DFT results

monoclinic zirconia (space group P21/c), substitutional Ca impurity at the Zr site next to a substitutional Ta impurity at the Zr site, charge 0, spin 1/2, about C1 symmetry, nucleus: O with 3 Zr at 2.06 to 2.23 Å, 2.61 Å from the atom with the most spin | HSE06 hybrid DFT (remark: this charge is never the stable one) | ¹⁷O principal hyperfine coupling constant (smallest in magnitude) -3.03 MHz | ¹⁷O HFC principal value Aii (second largest in magnitude) -3.55 MHz | oxygen-17 hyperfine interaction tensor eigenvalue farthest from zero -40.3 MHz | core-polarization contribution to the ¹⁷O isotropic hyperfine coupling constant 10.4 MHz
magnesium oxide (space group Fm-3m), substitutional Ga impurity at the Mg site next to a substitutional Ga impurity at the Mg site, charge -1, spin 1/2, about C2h symmetry, nucleus: O with 4 Mg at 1.90 to 2.12 Å and 1 Ga at 2.13 Å, 2.13 Å from the atom with the most spin, mean of 2 alike | HSE06 hybrid DFT (remark: this charge is never the stable one) | ¹⁷O principal hyperfine coupling constant (smallest in magnitude) -7.85 MHz | ¹⁷O HFC principal value Aii (second largest in magnitude) 19.1 MHz | oxygen-17 hyperfine interaction tensor eigenvalue farthest from zero 23.3 MHz | core-polarization contribution to the ¹⁷O isotropic hyperfine coupling constant 6.08 MHz
bixbyite indium oxide, substitutional Br impurity at the O site, charge +2, spin 1/2, about C1 symmetry, nucleus: O with 4 In at 2.12 to 2.25 Å, 2.69 Å from the atom with the most spin | HSE06 hybrid DFT | ¹⁷O principal hyperfine coupling constant (smallest in magnitude) 2.84 MHz | ¹⁷O HFC principal value Aii (second largest in magnitude) 3.21 MHz | oxygen-17 hyperfine interaction tensor eigenvalue farthest from zero -28.3 MHz | core-polarization contribution to the ¹⁷O isotropic hyperfine coupling constant 8.86 MHz
rutile germanium dioxide, substitutional Tc impurity at the Ge site, charge 0, spin 3/2, about D2h symmetry, nucleus: O with 2 Ge at 1.86 to 1.89 Å and 1 Tc at 1.97 Å, 1.97 Å from the atom with the most spin, mean of 4 alike | HSE06 hybrid DFT | ¹⁷O principal hyperfine coupling constant (smallest in magnitude) 2.13 MHz | ¹⁷O HFC principal value Aii (second largest in magnitude) 5.05 MHz | oxygen-17 hyperfine interaction tensor eigenvalue farthest from zero -7.08 MHz | core-polarization contribution to the ¹⁷O isotropic hyperfine coupling constant 2.68 MHz
hafnium silicate (space group I41/amd), substitutional Al impurity at the Si site next to a substitutional La impurity at the Hf site, charge -1, spin 1/2, about C1 symmetry, nucleus: O with 1 Si at 1.64 Å and 2 Hf at 2.14 to 2.28 Å, 2.37 Å from the atom with the most spin | HSE06 hybrid DFT | ¹⁷O principal hyperfine coupling constant (smallest in magnitude) -6.32 MHz | ¹⁷O HFC principal value Aii (second largest in magnitude) -7.14 MHz | oxygen-17 hyperfine interaction tensor eigenvalue farthest from zero -86.0 MHz | core-polarization contribution to the ¹⁷O isotropic hyperfine coupling constant 22.0 MHz
rutile (titanium dioxide), substitutional Os impurity at the Ti site, charge +3, spin 1/2, about D2h symmetry, nucleus: O with 3 Ti at 1.85 to 2.00 Å, 4.61 Å from the atom with the most spin, mean of 4 alike | HSE06 hybrid DFT | ¹⁷O principal hyperfine coupling constant (smallest in magnitude) -0.46 MHz | ¹⁷O HFC principal value Aii (second largest in magnitude) -0.52 MHz | oxygen-17 hyperfine interaction tensor eigenvalue farthest from zero -2.15 MHz | core-polarization contribution to the ¹⁷O isotropic hyperfine coupling constant 0.32 MHz
beta-gallium oxide, substitutional Se impurity at the O site, charge +1, spin 1/2, on the O site with 3 Ga at a mean 1.91 Å, about C1 symmetry, nucleus: O with 3 Ga at 1.88 to 2.03 Å, 2.56 Å from the atom with the most spin | HSE06 hybrid DFT (remark: this charge is never the stable one) | ¹⁷O principal hyperfine coupling constant (smallest in magnitude) -43.6 MHz | ¹⁷O HFC principal value Aii (second largest in magnitude) -44.6 MHz | oxygen-17 hyperfine interaction tensor eigenvalue farthest from zero -150 MHz | core-polarization contribution to the ¹⁷O isotropic hyperfine coupling constant 29.9 MHz
ordered Hf0.5Zr0.5O2 (space group Pc), substitutional Mg impurity at the Hf site next to a substitutional Ti impurity at the Hf site, polar orthorhombic phase, Hf and Zr in alternate (001) planes, charge -1, spin 1/2, about C1 symmetry, nucleus: O with 2 Zr at 2.04 to 2.15 Å and 1 Hf at 2.15 Å, 2.81 Å from the atom with the most spin | HSE06 hybrid DFT (remark: this charge is never the stable one) | ¹⁷O principal hyperfine coupling constant (smallest in magnitude) -0.89 MHz | ¹⁷O HFC principal value Aii (second largest in magnitude) -0.98 MHz | oxygen-17 hyperfine interaction tensor eigenvalue farthest from zero -13.3 MHz | core-polarization contribution to the ¹⁷O isotropic hyperfine coupling constant 3.22 MHz
α-alumina, substitutional Hf impurity at the Al site next to a native O interstitial, charge 0, spin 1/2, about C1 symmetry, nucleus: O with 3 Al at 1.79 to 1.99 Å and 1 Hf at 2.00 Å, 3.77 Å from the atom with the most spin | HSE06 hybrid DFT (remark: this charge is never the stable one) | ¹⁷O principal hyperfine coupling constant (smallest in magnitude) -3.70 MHz | ¹⁷O HFC principal value Aii (second largest in magnitude) -3.74 MHz | oxygen-17 hyperfine interaction tensor eigenvalue farthest from zero -22.4 MHz | core-polarization contribution to the ¹⁷O isotropic hyperfine coupling constant 4.72 MHz
cubic yttrium oxide, substitutional Cu impurity at the Y site, charge 0, spin 1, on the Y site with 6 O at a mean 2.28 Å, about S6 symmetry, nucleus: O with 1 Cu at 2.13 Å and 3 Y at 2.28 to 2.32 Å, 2.13 Å from the atom with the most spin, mean of 6 alike | HSE06 hybrid DFT | ¹⁷O principal hyperfine coupling constant (smallest in magnitude) -8.43 MHz | ¹⁷O HFC principal value Aii (second largest in magnitude) -8.64 MHz | oxygen-17 hyperfine interaction tensor eigenvalue farthest from zero -49.7 MHz | core-polarization contribution to the ¹⁷O isotropic hyperfine coupling constant 11.3 MHz
HfO2 (space group Pca21), N on O's site next to Sc on Hf's site, charge +3, spin 1/2, on the O site with 3 Hf at a mean 2.10 Å, about C1 symmetry, nucleus: O with 4 Hf at 2.12 to 2.28 Å, 2.51 Å from the atom with the most spin | HSE06 hybrid DFT (remark: the electron may be partly the host's own) | ¹⁷O principal hyperfine coupling constant (smallest in magnitude) -1.50 MHz | ¹⁷O HFC principal value Aii (second largest in magnitude) -1.59 MHz | oxygen-17 hyperfine interaction tensor eigenvalue farthest from zero -11.4 MHz | core-polarization contribution to the ¹⁷O isotropic hyperfine coupling constant 2.31 MHz
boron nitride (space group F-43m), substitutional O impurity at the N site next to the H interstitial, charge +1, spin 1/2, about C3v symmetry, nucleus: O with 1 H at 1.14 Å and 3 B at 1.58 Å, part of the defect, 1.14 Å from the atom with the most spin | HSE06 hybrid DFT (remark: this charge is never the stable one) | ¹⁷O principal hyperfine coupling constant (smallest in magnitude) -138 MHz | ¹⁷O HFC principal value Aii (second largest in magnitude) -138 MHz | oxygen-17 hyperfine interaction tensor eigenvalue farthest from zero -266 MHz | core-polarization contribution to the ¹⁷O isotropic hyperfine coupling constant 34.4 MHz
Si2N2O (space group Cmc21), F on O's site next to O on N's site, charge +1, spin 1/2, about C1 symmetry, nucleus: O with 3 Si at 1.72 to 1.86 Å, part of the defect, 1.86 Å from the atom with the most spin | HSE06 hybrid DFT (remark: this charge is never the stable one) | ¹⁷O principal hyperfine coupling constant (smallest in magnitude) -150 MHz | ¹⁷O HFC principal value Aii (second largest in magnitude) -151 MHz | oxygen-17 hyperfine interaction tensor eigenvalue farthest from zero -191 MHz | core-polarization contribution to the ¹⁷O isotropic hyperfine coupling constant 8.13 MHz
quartz (silica) (space group P3221), substitutional F impurity at the O site next to a substitutional S impurity at the O site, charge 0, spin 1/2, about C1 symmetry, nucleus: O with 2 Si at 1.60 to 1.61 Å, 2.97 Å from the atom with the most spin | HSE06 hybrid DFT (remark: this charge is never the stable one) | ¹⁷O principal hyperfine coupling constant (smallest in magnitude) -47.6 MHz | ¹⁷O HFC principal value Aii (second largest in magnitude) -47.8 MHz | oxygen-17 hyperfine interaction tensor eigenvalue farthest from zero -68.4 MHz | core-polarization contribution to the ¹⁷O isotropic hyperfine coupling constant 4.57 MHz
ZrSiO4 (space group I41/amd), F on O's site next to interstitial H, charge +1, spin 1/2, about C1 symmetry, nucleus: O with 1 Si at 1.61 Å and 2 Zr at 2.12 to 2.20 Å, 2.12 Å from the atom with the most spin | HSE06 hybrid DFT (remark: this charge is never the stable one) | ¹⁷O principal hyperfine coupling constant (smallest in magnitude) 0.38 MHz | ¹⁷O HFC principal value Aii (second largest in magnitude) 9.36 MHz | oxygen-17 hyperfine interaction tensor eigenvalue farthest from zero 9.84 MHz | core-polarization contribution to the ¹⁷O isotropic hyperfine coupling constant 1.42 MHz